{"formula": "Al3PAs2", "sg": "Cmc21", "xc": "r²SCAN", "lowest zone-center optical phonon frequency (negative if imaginary) [1/cm]": 84.50, "lattice thermal conductivity (κ_xx + κ_yy + κ_zz)/3 at 300 K [W m⁻¹ K⁻¹]": 44.11, "direction-averaged lattice contribution to the thermal conductivity at 300 K with every element isotopically pure [W m⁻¹ K⁻¹]": 44.11}